First-principles data

With r2SCAN + SOC, we obtain for electrons in cubic thorium(IV) phosphide (I-43d, #220) (remark: The undoped crystal's own electrons and holes change the coefficient by 10 μV/K or more up to 10¹⁹ per cm³ at 600 K and up to 10¹⁹ at 900 K, and the second set's often at heavier doping and lower temperature too. Those values hang on the gap, and on giving electrons and holes the same relaxation time. r2SCAN usually makes a gap too narrow. HSE06 gives these bands a gap of 0.55 eV) a thermopower at 300 K for a doping level of 1e+18 cm⁻³ of -416 uV/K, a thermopower at 300 K for a doping level of 1e+19 cm⁻³ of -225 uV/K, a thermopower at 300 K for a doping level of 1e+20 cm⁻³ of -76 uV/K and a thermopower at 300 K for a doping level of 1e+21 cm⁻³ of -26 uV/K.

Calculations on electrons in monoclinic SrV2O2F8 (C2/m, #12) with r2SCAN + SOC (remark: The electrons are so heavy that they may hop rather than move in bands, which the calculation assumes) yield a thermopower at 300 K for a doping level of 1e+18 cm⁻³ of -793 uV/K, a thermopower at 300 K for a doping level of 1e+19 cm⁻³ of -595 uV/K, a thermopower at 300 K for a doping level of 1e+20 cm⁻³ of -397 uV/K and a thermopower at 300 K for a doping level of 1e+21 cm⁻³ of -204 uV/K.

Calculations on holes in rhombohedral RbTbS2 (R-3m, #166) with HSE06 yield a thermopower at 300 K for a doping level of 1e+18 cm⁻³ of 564 uV/K, a thermopower at 300 K for a doping level of 1e+19 cm⁻³ of 367 uV/K, a thermopower at 300 K for a doping level of 1e+20 cm⁻³ of 181 uV/K and a thermopower at 300 K for a doping level of 1e+21 cm⁻³ of 41 uV/K.

Calculations on holes in orthorhombic Ba2CdAs2 (Cmc2_1, #36) with HSE06 + SOC yield a thermopower at 300 K for a doping level of 1e+18 cm⁻³ of 403 uV/K, a thermopower at 300 K for a doping level of 1e+19 cm⁻³ of 217 uV/K, a thermopower at 300 K for a doping level of 1e+20 cm⁻³ of 96 uV/K and a thermopower at 300 K for a doping level of 1e+21 cm⁻³ of 36 uV/K.

With r2SCAN + SOC, we obtain for holes in BaGaAsO (P63mc) a thermopower at 300 K for a doping level of 1e+18 cm⁻³ of 392 uV/K, a thermopower at 300 K for a doping level of 1e+19 cm⁻³ of 208 uV/K, a thermopower at 300 K for a doping level of 1e+20 cm⁻³ of 97 uV/K and a thermopower at 300 K for a doping level of 1e+21 cm⁻³ of 44 uV/K.

Calculations on holes in monoclinic iridium(III) bromide (C2/m, #12) with r2SCAN + SOC yield a thermopower at 300 K for a doping level of 1e+18 cm⁻³ of 708 uV/K, a thermopower at 300 K for a doping level of 1e+19 cm⁻³ of 510 uV/K, a thermopower at 300 K for a doping level of 1e+20 cm⁻³ of 316 uV/K and a thermopower at 300 K for a doping level of 1e+21 cm⁻³ of 139 uV/K.

Calculations on electrons in NH6AsO4 (I-42d) with r2SCAN + SOC yield a thermopower at 300 K for a doping level of 1e+18 cm⁻³ of -412 uV/K, a thermopower at 300 K for a doping level of 1e+19 cm⁻³ of -220 uV/K and a thermopower at 300 K for a doping level of 1e+20 cm⁻³ of -72 uV/K.

Calculations on holes in monoclinic La2Bi4O9 (C2, #5) with r2SCAN + SOC yield a thermopower at 300 K for a doping level of 1e+18 cm⁻³ of 644 uV/K, a thermopower at 300 K for a doping level of 1e+19 cm⁻³ of 446 uV/K, a thermopower at 300 K for a doping level of 1e+20 cm⁻³ of 248 uV/K and a thermopower at 300 K for a doping level of 1e+21 cm⁻³ of 65 uV/K.

With r2SCAN + SOC, we obtain for electrons in orthorhombic BaVN2 (Cmce, #64) (remark: The undoped crystal's own electrons and holes change the coefficient by 10 μV/K or more up to 10¹⁸ per cm³ at 300 K, up to 10²⁰ at 600 K and up to 10²¹ at 900 K, and the second set's often at heavier doping and lower temperature too. Those values hang on the gap, and on giving electrons and holes the same relaxation time. r2SCAN usually makes a gap too narrow) a thermopower at 300 K for a doping level of 1e+18 cm⁻³ of -582 uV/K, a thermopower at 300 K for a doping level of 1e+19 cm⁻³ of -538 uV/K, a thermopower at 300 K for a doping level of 1e+20 cm⁻³ of -343 uV/K and a thermopower at 300 K for a doping level of 1e+21 cm⁻³ of -158 uV/K.

With HSE06 + SOC, we obtain for holes in hexagonal Ba(BF4)(PF6) (P-62m, #189) (remark: The holes are so heavy that they may hop rather than move in bands, which the calculation assumes) a thermopower at 300 K for a doping level of 1e+18 cm⁻³ of 775 uV/K, a thermopower at 300 K for a doping level of 1e+19 cm⁻³ of 577 uV/K, a thermopower at 300 K for a doping level of 1e+20 cm⁻³ of 379 uV/K and a thermopower at 300 K for a doping level of 1e+21 cm⁻³ of 182 uV/K.

With r2SCAN + SOC, we obtain for holes in orthorhombic ordered Hf0.5Ti0.5O2 (P2_12_12, #18) a thermopower at 300 K for a doping level of 1e+18 cm⁻³ of 678 uV/K, a thermopower at 300 K for a doping level of 1e+19 cm⁻³ of 482 uV/K, a thermopower at 300 K for a doping level of 1e+20 cm⁻³ of 296 uV/K and a thermopower at 300 K for a doping level of 1e+21 cm⁻³ of 149 uV/K.

Calculations on holes in LiCa3SbO6 (R-3c) with HSE06 + SOC yield a thermopower at 300 K for a doping level of 1e+18 cm⁻³ of 760 uV/K, a thermopower at 300 K for a doping level of 1e+19 cm⁻³ of 562 uV/K, a thermopower at 300 K for a doping level of 1e+20 cm⁻³ of 365 uV/K and a thermopower at 300 K for a doping level of 1e+21 cm⁻³ of 178 uV/K.

Calculations on holes in orthorhombic ordered Mg0.5Cd0.5Se (Pmc2_1, #26) with r2SCAN + SOC yield a thermopower at 300 K for a doping level of 1e+18 cm⁻³ of 557 uV/K, a thermopower at 300 K for a doping level of 1e+19 cm⁻³ of 361 uV/K, a thermopower at 300 K for a doping level of 1e+20 cm⁻³ of 180 uV/K and a thermopower at 300 K for a doping level of 1e+21 cm⁻³ of 54 uV/K.

With r2SCAN + SOC, we obtain for electrons in rhombohedral TlLuTe2 (R-3m, #166) (remark: The undoped crystal's own electrons and holes change the coefficient by 10 μV/K or more up to 10¹⁸ per cm³ at 600 K and up to 10¹⁹ at 900 K, and the second set's often at heavier doping and lower temperature too. Those values hang on the gap, and on giving electrons and holes the same relaxation time. r2SCAN usually makes a gap too narrow. HSE06 gives these bands a gap of 0.79 eV) a thermopower at 300 K for a doping level of 1e+18 cm⁻³ of -600 uV/K, a thermopower at 300 K for a doping level of 1e+19 cm⁻³ of -402 uV/K, a thermopower at 300 K for a doping level of 1e+20 cm⁻³ of -211 uV/K and a thermopower at 300 K for a doping level of 1e+21 cm⁻³ of -53 uV/K.

Calculations on electrons in triclinic ordered Sr0.5Ca0.5AlSiN3 (P1, #1) with r2SCAN + SOC yield a thermopower at 300 K for a doping level of 1e+18 cm⁻³ of -606 uV/K, a thermopower at 300 K for a doping level of 1e+19 cm⁻³ of -408 uV/K, a thermopower at 300 K for a doping level of 1e+20 cm⁻³ of -214 uV/K and a thermopower at 300 K for a doping level of 1e+21 cm⁻³ of -61 uV/K.

Calculations on holes in trigonal Ba2CaO3 (P-3m1, #164) with r2SCAN + SOC yield a thermopower at 300 K for a doping level of 1e+18 cm⁻³ of 746 uV/K, a thermopower at 300 K for a doping level of 1e+19 cm⁻³ of 548 uV/K, a thermopower at 300 K for a doping level of 1e+20 cm⁻³ of 352 uV/K and a thermopower at 300 K for a doping level of 1e+21 cm⁻³ of 170 uV/K.